Simulation summary

1. MoSSe (space group P6_3mc, #186): GFN1-xTB (tight binding) (remark: doubtful: it relaxed to a cell whose proportions differ from the given one's by over 8%) ΔE vs. P-6m2 order 5.601 meV per atom